First-principles data

Al(110) + 6.7 Br/nm² (adsorbed on the bare surface), reaction 1/2 Br2(g) → Br(surface), surface unit cell of 0.90 nm² / rev-vdW-DF2//r²SCAN+rVV10 (remark: r2SCAN+rVV10 missed its lab check) / mean ΔE_rxn from zero up to this coverage: -1.96 eV / average ΔE of reaction over the coverage range from 4.4 per nm² to the present coverage: -1.91 eV
initially bare α-Al2O3(0001), after adsorbing 0.7 HBr per nm², reaction HBr(g) → HBr(surface, split or whole), 1.37 nm² cell / RPBE//r²SCAN+rVV10 (remark: not checked against measurements) / mean ΔE_rxn from zero up to this coverage: -1.79 eV
hydroxylated bixbyite In2O3(111) (3.4 bridging OH nm⁻²) after exchange of 2.3 OH nm⁻² for F, reaction OH(surface) + HF(g) → F(surface) + H2O(g), surface unit cell of 1.78 nm² / RPBE//r²SCAN+rVV10 (remark: not checked against measurements) / mean ΔE_rxn from zero up to this coverage: -0.44 eV / average ΔE of reaction over the coverage range from 1.1 per nm² to the present coverage: -0.40 eV
H-adsorbed Ge(100) (θ = 1.6 H/nm², clean starting surface: p(2×2), buckled dimers), reaction H(g) → H(surface), surface unit cell of 1.28 nm² / rev-vdW-DF2//r²SCAN+rVV10 (remark: r2SCAN+rVV10 missed its lab check on metals) / mean ΔE_rxn from zero up to this coverage: -2.84 eV
Si(111), with one H on each top Si atom, after adsorbing 5.2 H per nm², reaction 1/2 H2(g) → H(surface), 1.15 nm² cell / HSE06//r²SCAN+rVV10 (remark: r2SCAN+rVV10 missed its lab check on metals; a rebuilt layer, which a real surface needn't reach) / mean ΔE_rxn from zero up to this coverage: 0.10 eV / average ΔE of reaction over the coverage range from 3.5 per nm² to the present coverage: -0.24 eV
initially bare Pt(111), after adsorbing 1.2 Cl per nm², reaction Cl(g) → Cl(surface), 0.80 nm² cell / rev-vdW-DF2//r²SCAN+rVV10 (remark: r2SCAN+rVV10 missed its lab check; r2SCAN+rVV10's magnetism here may be an artefact) / mean ΔE_rxn from zero up to this coverage: -2.86 eV
reconstructed fluorinated monoclinic HfO2(-111) surface bearing F, after replacement of 2.3 O atoms per nm² with 2 F each, reaction O(surface) + F2(g) → 2 F(surface) + 1/2 O2(g), surface unit cell of 1.31 nm² / HSE06//r²SCAN+rVV10 (remark: not checked against measurements; a rebuilt layer, which a real surface needn't reach) / mean ΔE_rxn from zero up to this coverage: -4.48 eV
amorphous Si3N4 with NH2 and NH (rearranged, 5.2 HCl adsorbed per nm²), reaction HCl(g) → HCl(surface, split or whole), surface unit cell of 1.16 nm² / rev-vdW-DF2//r²SCAN+rVV10 (remark: not checked against measurements; a rebuilt layer, which a real surface needn't reach; its edge-sharing tetrahedra may be unusually reactive; one patch of a glass that a learned potential made) / mean ΔE_rxn from zero up to this coverage: -1.43 eV / average ΔE of reaction over the coverage range from 3.4 per nm² to the present coverage: -1.06 eV
Ru(0001) + 7.9 S/nm² (adsorbed on the bare surface), reaction H2S(g) → S(surface) + H2(g), surface unit cell of 0.76 nm² / rev-vdW-DF2//r²SCAN+rVV10 (remark: r2SCAN+rVV10 missed its lab check) / mean ΔE_rxn from zero up to this coverage: -2.24 eV
AlN(10-10), with one NH2 on each top Al and one H on each top N, after adsorbing 2.2 HCl per nm², reaction HCl(g) → HCl(surface, split or whole), surface unit cell of 0.93 nm² / HSE06//r²SCAN+rVV10 (remark: not checked against measurements) / mean ΔE_rxn from zero up to this coverage: -1.42 eV / average ΔE of reaction over the coverage range from 1.1 per nm² to the present coverage: -1.49 eV
initially bare TiN(100), after adsorbing 16.8 F per nm², reaction F(g) → F(surface), 0.71 nm² cell / rev-vdW-DF2//r²SCAN+rVV10 (remark: not checked against measurements; a rebuilt layer, which a real surface needn't reach; the slab may be too thin) / mean ΔE_rxn from zero up to this coverage: -4.86 eV
Si0.5Ge0.5(100)-(2×1), one H on each dimer atom, with 6.5 H nm⁻² subsequently substituted by Cl, reaction H(surface) + HCl(g) → Cl(surface) + H2(g), surface unit cell of 1.23 nm² / rev-vdW-DF2//r²SCAN+rVV10 (remark: r2SCAN+rVV10 missed its lab check on metals; one random arrangement of the alloy) / mean ΔE_rxn from zero up to this coverage: -0.72 eV / average ΔE of reaction over the coverage range from 4.9 per nm² to the present coverage: -0.57 eV
initially bare m-ZrO2(-111) at an oxygen replacement density of 6.8 nm⁻², with 2 Br taking the place of each O, reaction O(surface) + 2 HBr(g) → 2 Br(surface) + H2O(g), surface unit cell of 1.33 nm² / RPBE//r²SCAN+rVV10 (remark: not checked against measurements; a rebuilt layer, which a real surface needn't reach) / mean ΔE_rxn from zero up to this coverage: -0.11 eV / average ΔE of reaction over the coverage range from 5.3 per nm² to the present coverage: 0.17 eV
initially bare (10-10) surface of wurtzite ZnO, with 6.0 nm⁻² O each replaced by 2 Cl, reaction O(surface) + Cl2(g) → 2 Cl(surface) + 1/2 O2(g), surface unit cell of 1.34 nm² / RPBE//r²SCAN+rVV10 (remark: not checked against measurements) / mean ΔE_rxn from zero up to this coverage: -1.09 eV
hydroxylated anatase TiO2(001) with 4.7 singly coordinated OH per nm², after adsorbing 4.7 HCl per nm², reaction HCl(g) → HCl(surface, split or whole), surface unit cell of 1.28 nm² / r²SCAN+rVV10 (remark: not checked against measurements) / mean ΔE_rxn from zero up to this coverage: -1.09 eV / average ΔE of reaction over the coverage range from 3.1 per nm² to the present coverage: -1.01 eV
Cu(100) + 3.9 Cl/nm² (adsorbed on the bare surface), reaction Cl(g) → Cl(surface), surface unit cell of 1.01 nm² / r²SCAN+rVV10 (remark: this method missed its lab check) / mean ΔE_rxn from zero up to this coverage: -3.81 eV
initially bare Ir(111), after adsorbing 3.9 F per nm², reaction HF(g) → F(surface) + 1/2 H2(g), 0.76 nm² cell / r²SCAN+rVV10 (remark: this method missed its lab check) / mean ΔE_rxn from zero up to this coverage: 0.16 eV
rearranged form of hydroxylated hexagonal La2O3(0001), with OH, after replacing 10.0 OH per nm² by Br, reaction OH(surface) + 1/2 Br2(g) → Br(surface) + 1/2 O2(g) + 1/2 H2(g), 1.20 nm² cell / rev-vdW-DF2//r²SCAN+rVV10 (remark: not checked against measurements; a rebuilt layer, which a real surface needn't reach) / mean ΔE_rxn from zero up to this coverage: 1.26 eV
Mo(110) + 21.5 H/nm² (adsorbed on the bare surface), reaction 1/2 H2(g) → H(surface), surface unit cell of 0.84 nm² / rev-vdW-DF2//r²SCAN+rVV10 (remark: r2SCAN+rVV10 missed its lab check) / mean ΔE_rxn from zero up to this coverage: -0.46 eV / average ΔE of reaction over the coverage range from 14.3 per nm² to the present coverage: 0.01 eV
initially bare NiAl(110), after adsorbing 17.3 Br per nm², reaction HBr(g) → Br(surface) + 1/2 H2(g), 0.92 nm² cell / rev-vdW-DF2//r²SCAN+rVV10 (remark: r2SCAN+rVV10 missed its lab check; a rebuilt layer, which a real surface needn't reach) / mean ΔE_rxn from zero up to this coverage: -0.84 eV
initially clean, siloxane-terminated α-quartz SiO2(0001) surface after adsorption of 7.0 HF molecules per nm², reaction HF(g) → HF(surface, split or whole), surface unit cell of 1.44 nm² / rev-vdW-DF2//r²SCAN+rVV10 (remark: not checked against measurements; a rebuilt layer, which a real surface needn't reach) / mean ΔE_rxn from zero up to this coverage: -1.13 eV / average ΔE of reaction over the coverage range from 4.9 per nm² to the present coverage: -0.63 eV
initially bare (110)-oriented GaAs after a surface uptake of 6.7 × 10¹⁴ HF/cm², reaction HF(g) → HF(surface, split or whole), surface unit cell of 1.35 nm² / (RPA+rSE)@PBEsol//r²SCAN+rVV10 (remark: r2SCAN+rVV10 missed its lab check on metals) / mean ΔE_rxn from zero up to this coverage: -0.98 eV
initially bare Pd(111), after adsorbing 22.9 H per nm², reaction H(g) → H(surface), 0.79 nm² cell / RPBE//r²SCAN+rVV10 (remark: r2SCAN+rVV10 missed its lab check; its electronic state is in doubt; r2SCAN+rVV10's magnetism here may be an artefact) / mean ΔE_rxn from zero up to this coverage: -2.47 eV
rearranged form of amorphous InGaZnO4 with OH, after replacing 1.7 OH per nm² by Br, reaction OH(surface) + HBr(g) → Br(surface) + H2O(g), 1.16 nm² cell / (RPA+rSE)@PBEsol//r²SCAN+rVV10 (remark: not checked against measurements; one patch of a glass that a learned potential made) / mean ΔE_rxn from zero up to this coverage: -0.83 eV